Simulation summary

According to r2SCAN, a neutral vacant Ni site (site 4 of 5) in Ni5Pd2Pt (space group Pmm2) (supercell size: 32 atoms) has a maximum local spin moment of 0.974 μB.

At the SCAN+rVV10 level, PdKCsH4 (space group I-4m2) shows a calculated smallest direct gap of 2.810 eV.

At the optB86b-vdW level, Ni2PtCo (space group I4/mmm) shows a magnetic moment of 0.84 Bohr magnetons per atom.

According to HSE06, a (1 1 0)-oriented Al2SbBi surface (space group I-42d) (17.7 Å thick layer) has an E_vac − E_CBM of 3.87 eV.

According to N12, a Ta substitutional on Sc in Sc2SbSe (space group R-3m) (site fraction 1/14) has a DOS near EF (about ±0.4 eV) of 0.464 states/eV per atom.

At the PBEsol level, a Cd substitutional on Ga (site 1 of 5) in Ga5In4Zn (space group P1) (site fraction 1/15) shows a DOS near EF (about ±0.4 eV) of 0.394 states/eV per atom.

At the r2SCAN level, a Ta substitutional on Nb in FeNb3Zr2 (space group R-3m) (site fraction 1/12) shows a DOS near EF (about ±0.4 eV) of 0.843 states/eV per atom.

At the HSE06 level, PdRhHf4 (space group Cmmm) shows a DOS near EF (about ±0.2 eV) of 0.486 states/eV per atom.

At the EV93 level, Al4Cu2Fe (space group I4/mmm) shows a DOS near EF (about ±0.4 eV) of 0.486 states/eV per atom.

At the vdW-DF-C09 level, neutral antisite Zn on the Sb sublattice in Zn2TlCsSb2 (space group P-3m1) (supercell size: 24 atoms) (remark: doubtful) shows a total magnetic moment per cell of 0.000 μB and a maximum local spin moment of 0.000 μB.

At the HISS level, a (0 1 0)-oriented Sn2STe surface (space group Pmc2_1) (9.2 Å thick layer) shows an E_vac − E_CBM of 4.05 eV.

At the r2SCAN level, PbSbO2I (space group P2_1/m) shows a mean atomic volume of 24.7 A^3/atom.

At the MS0 level, Bi substituting for Sb in Sr2Au2Sb (space group Immm) (25% Bi) shows a DOS near EF (about ±0.4 eV) of 0.418 states/eV per atom.

At the PBEsol level, a S substitutional on P in La8As3P3N (space group R-3m) (site fraction 1/6) shows a substitution energy of -1.48 eV.

At the r2SCAN level, a (1 0 0)-oriented Pd2LaMg2 surface (space group I4/mmm) (4.1 Å thick layer) shows a DOS near EF (about ±0.2 eV) of 0.454 states/eV per atom.

According to r2SCAN, Ba2LaFeO6 (space group Fm-3m) (remark: not the ground state) has a Poisson's ratio (Voigt–Reuss–Hill average) of 0.312, a speed of sound (longitudinal, polycrystalline) of 5.803 km s⁻¹, a transverse elastic wave velocity in the polycrystal of 3.036 km s⁻¹ and an elastic Debye temperature θD of 412.0 K.

At the BEEF-vdW level, a Sb substitutional on S (next to 3 Nb) in a sheet of Nb2NiS4Se2 (site fraction 1/12) (remark: doubtful: it includes the strain energy of another functional's geometry) shows a substitution energy of 1.71 eV.

According to HISS, ZnAg5Nb2S8 (space group P1) (close pair) (remark: doubtful: it includes the strain energy of another functional's geometry) has a pair interaction energy (negative = attractive) of -0.096 eV.

According to HSE06, Hf5Ge3 (space group P6_3/mcm) has a DOS near EF (about ±0.4 eV) of 0.366 states/eV per atom.

At the HSE06 level, a (1 1 0)-oriented Fe2Sc3Mg surface (space group P4/mmm) (8.8 Å thick layer) shows a work function φ of 3.57 eV.

According to optB88-vdW, neutral antisite Sb on the In sublattice (site 4 of 4) in AlIn2AsSb2 (space group Pm) (supercell size: 24 atoms, reference: pure elements) (remark: doubtful: it includes the strain energy of another functional's geometry) has a formation energy E_f of 1.39 eV.

According to PBEsol+DMFT, a S substitutional on F in MnSrF6 (space group R-3m) (site fraction 1/24) has a highest long-lived on-site d-electron moment in the paramagnetic (PM) phase of 2.953 μB and a max. d-shell μ_inst of 3.096 μB.

At the TM level, Zr2C (dizirconium carbide) (space group P-3m1) shows a DOS near EF (about ±0.4 eV) of 0.804 states/eV per atom.

According to PET-OMat-S (machine-learned potential), a Ga substitutional on Al (4-fold site) in Al4PdSi (space group R-3m) (site fraction 1/16) has a substitution energy of 0.12 eV.

According to HSE06, a Se substitutional on S in HgAg2GeSTe3 (space group Cm) (site fraction 1/4) has a substitution energy of -0.02 eV.

At the r2SCAN+D3(BJ)-ATM level, a neutral vacant Sb site (8-fold site) in Mg4RbSb3 (space group R-3m) (supercell size: 32 atoms) (remark: doubtful) shows a total magnetic moment per cell of 1 μB.

According to MACE-MPA-0 (machine-learned potential), an Au substitutional on Pd (14-fold site) in Pd5Mg2P2 (space group P4/mmm) (site fraction 1/20) has a substitution energy of 0.31 eV.

According to r2SCAN, TaHf2Ca3N6 (space group C2/m) has an enthalpy of formation of -1.70 eV atom⁻¹.

At the LDA+SOC level, neutral antisite Au on the Sc sublattice in AuPtSc (space group I4mm) (supercell size: 27 atoms, reference: pure elements) shows a formation energy E_f of 2.66 eV.

According to PBEsol, a (1 0 0)-oriented Ga4Sr3 surface (space group Immm) (4.3 Å thick layer) has a work function φ of 2.69 eV.

According to r2SCAN+rVV10, an Ag substitutional on Ir in AuIrTi (space group C2/m) (site fraction 1/12) has a substitution energy of 0.98 eV.

According to PET-MAD-S 1.6 (machine-learned potential), neutral antisite Zr on the Zn sublattice in ZnMoZrHf (space group P4mm) (supercell size: 32 atoms, reference: pure elements) has a formation energy E_f of 1.34 eV.